DFT results

Crystal  Symmetry  Theory  Average effective mass of holes [mₑ]
Cd$_4$P$_2$Se  P4$_2$/nmc, No. 137  r2SCAN, averaged at 300 K  0.55
CaSbS$_2$I  C2/m, No. 12  r2SCAN, averaged at 300 K  1.10
ilmenite NaSbO$_3$  -  r2SCAN, averaged at 300 K  9.94
Li$_3$SnSb$_3$Te$_7$  R3, No. 146  r2SCAN+rVV10, averaged at 300 K  0.23